First-principles data

HSE gives the S–vacancy complex (SN–VB) in c-BN (charge +1, spin 1/2, about Cs symmetry, nucleus: N with 3 B at 1.53 to 1.55 Å, with the most spin, mean of 2 alike) (remark: may be spin-contaminated) a smallest-magnitude principal value of the ¹⁴N hyperfine tensor of 13.0 MHz, a ¹⁴N principal hyperfine coupling constant (middle by magnitude) of 14.7 MHz, a ¹⁴N HFC tensor principal value of greatest magnitude of 113 MHz and a core contribution to A_iso(¹⁴N) of -32.9 MHz.
HSE gives Ga on Al's site next to N on O's site in θ-Al2O3 (C2/m) (charge 0, spin 1/2, on the Al site with 4 O at a mean 1.77 Å and the O site with 3 Al at a mean 1.79 Å, about C1 symmetry, nucleus: N with 2 Al at 1.82 to 1.90 Å and 1 Ga at 1.85 Å, part of the defect and with the most spin) a smallest-magnitude principal value of the ¹⁴N hyperfine tensor of -13.3 MHz, a ¹⁴N principal hyperfine coupling constant (middle by magnitude) of -13.9 MHz, a ¹⁴N HFC tensor principal value of greatest magnitude of 108 MHz and a core contribution to A_iso(¹⁴N) of -40.1 MHz.
HSE gives the Be–Mg complex (BeAl–MgAl) in AlN (charge 0, spin 1, about C1 symmetry, nucleus: N with 3 Al at 1.88 to 1.89 Å, with the most spin) a smallest-magnitude principal value of the ¹⁴N hyperfine tensor of -6.93 MHz, a ¹⁴N principal hyperfine coupling constant (middle by magnitude) of -6.97 MHz, a ¹⁴N HFC tensor principal value of greatest magnitude of 46.3 MHz and a core contribution to A_iso(¹⁴N) of -17.5 MHz.
HSE predicts that K on the Ga site (KGa) in GaN (charge 0, spin 1, about Cs symmetry, nucleus: N with 3 Ga at 1.94 to 1.96 Å and 1 K at 2.35 Å, with the most spin, mean of 2 alike) has a smallest-magnitude principal value of the ¹⁴N hyperfine tensor of -4.10 MHz, a ¹⁴N principal hyperfine coupling constant (middle by magnitude) of -4.15 MHz, a ¹⁴N HFC tensor principal value of greatest magnitude of 54.9 MHz and a core contribution to A_iso(¹⁴N) of -20.1 MHz.
HSE gives Tc on the Si site (TcSi) in β-Si3N4 (charge -2, spin 1/2, about C1 symmetry, nucleus: N with 2 Si at 1.64 Å and 1 Tc at 2.05 Å, 2.05 Å from the atom with the most spin) a smallest-magnitude principal value of the ¹⁴N hyperfine tensor of -1.84 MHz, a ¹⁴N principal hyperfine coupling constant (middle by magnitude) of -2.86 MHz, a ¹⁴N HFC tensor principal value of greatest magnitude of 4.77 MHz and a core contribution to A_iso(¹⁴N) of -1.49 MHz.
HSE gives N on O's site next to Sb on Sn's site in rutile SnO2 (P42/mnm) (charge +1, spin 1/2, about Cs symmetry, nucleus: N with 1 Sb at 2.07 Å and 2 Sn at 2.14 Å, part of the defect and with the most spin) a smallest-magnitude principal value of the ¹⁴N hyperfine tensor of -9.45 MHz, a ¹⁴N principal hyperfine coupling constant (middle by magnitude) of -10.2 MHz, a ¹⁴N HFC tensor principal value of greatest magnitude of 115 MHz and a core contribution to A_iso(¹⁴N) of -43.2 MHz.
HSE predicts that the N–Si complex (NAs–SiGa) in GaAs (charge 0, spin 1/2, about Cs symmetry, nucleus: N with 1 Si at 1.83 Å and 3 Ga at 2.14 to 2.16 Å, part of the defect, 1.83 Å from the atom with the most spin) (remark: this charge is never the stable one; probably depends on the cell's size) has a smallest-magnitude principal value of the ¹⁴N hyperfine tensor of 173 MHz, a ¹⁴N principal hyperfine coupling constant (middle by magnitude) of 174 MHz, a ¹⁴N HFC tensor principal value of greatest magnitude of 175 MHz and a core contribution to A_iso(¹⁴N) of 5.05 MHz.